{"formula": "CoY2Si2", "sg": "C2/m", "xc": "r2SCAN", "log moment slope with log volume": 1.70, "hydrostatic bulk modulus [GPa]": 98.3}
{"formula": "Zr5TiIn3", "sg": "P63/mcm", "xc": "r2SCAN", "log moment slope with log volume": 1.43, "hydrostatic bulk modulus [GPa]": 102}
{"formula": "Fe4HfSc", "sg": "F-43m", "xc": "r2SCAN", "log moment slope with log volume": 1.00, "hydrostatic bulk modulus [GPa]": 140}
{"formula": "Ga2InSc5", "sg": "I4/mcm", "xc": "r2SCAN", "log moment slope with log volume": 1.64, "hydrostatic bulk modulus [GPa]": 71.8}
{"formula": "GaRuNiTi", "sg": "F-43m", "xc": "r2SCAN", "log moment slope with log volume": 3.38, "hydrostatic bulk modulus [GPa]": 200}
{"formula": "Ba2YCr3O7", "sg": "Pmmm", "xc": "r²SCAN+U", "log moment slope with log volume": 0.26, "hydrostatic bulk modulus [GPa]": 139}
{"formula": "Mn3Ni9Ga4", "sg": "P4/mmm", "xc": "r2SCAN", "log moment slope with log volume": 0.52, "hydrostatic bulk modulus [GPa]": 175}
{"formula": "W3Fe3C", "sg": "Fd-3m", "xc": "r2SCAN", "log moment slope with log volume": 1.32, "hydrostatic bulk modulus [GPa]": 254}
{"formula": "AgCoSc2", "sg": "P4/mmm", "xc": "r2SCAN", "log moment slope with log volume": 1.22, "hydrostatic bulk modulus [GPa]": 91.2}
{"formula": "PtSr6Ba8", "sg": "R-3", "xc": "r2SCAN", "log moment slope with log volume": -0.06, "hydrostatic bulk modulus [GPa]": 10.7}
{"formula": "Eu5Li2O8", "sg": "C2/m", "xc": "r2SCAN", "log moment slope with log volume": 0.07, "hydrostatic bulk modulus [GPa]": 124}
{"formula": "NiCo2W", "sg": "I4/mmm", "xc": "r2SCAN", "log moment slope with log volume": 5.42, "hydrostatic bulk modulus [GPa]": 212}
{"formula": "VNi2Se4", "sg": "C2/m", "xc": "r2SCAN", "log moment slope with log volume": 1.22, "hydrostatic bulk modulus [GPa]": 74.4}
{"formula": "Ga4Zn2Ba3", "sg": "P-6m2", "xc": "r2SCAN", "log moment slope with log volume": 0.06, "hydrostatic bulk modulus [GPa]": 38.4}
{"formula": "Mn9Mo2Hf", "sg": "Cm", "xc": "r2SCAN", "log moment slope with log volume": 2.04, "hydrostatic bulk modulus [GPa]": 87.0}
{"formula": "V5Sb", "sg": "Cmmm", "xc": "r2SCAN", "log moment slope with log volume": 13.8, "hydrostatic bulk modulus [GPa]": 146}
{"formula": "Rh4NiY2P3", "sg": "P-4m2", "xc": "r2SCAN", "log moment slope with log volume": 3.67, "hydrostatic bulk modulus [GPa]": 179}
{"formula": "MgMnNi4", "sg": "F-43m", "xc": "r2SCAN", "log moment slope with log volume": 0.46, "hydrostatic bulk modulus [GPa]": 151}
{"formula": "ScMoFe", "sg": "Imma", "xc": "r2SCAN", "log moment slope with log volume": 1.59, "hydrostatic bulk modulus [GPa]": 126}
{"formula": "Co2YGe2", "sg": "I4/mmm", "xc": "r2SCAN", "log moment slope with log volume": 3.54, "hydrostatic bulk modulus [GPa]": 122}
{"formula": "CrPd3Au4", "sg": "Immm", "xc": "r2SCAN", "log moment slope with log volume": 0.44, "hydrostatic bulk modulus [GPa]": 159}
{"formula": "AgSr2Ba8", "sg": "C2/m", "xc": "r2SCAN", "log moment slope with log volume": -0.19, "hydrostatic bulk modulus [GPa]": 9.5}
{"formula": "Al3TiSc12", "sg": "P4/mmm", "xc": "r2SCAN", "log moment slope with log volume": 1.20, "hydrostatic bulk modulus [GPa]": 63.6}
{"formula": "Co7Y2B3", "sg": "P6/mmm", "xc": "r2SCAN", "log moment slope with log volume": 1.08, "hydrostatic bulk modulus [GPa]": 190}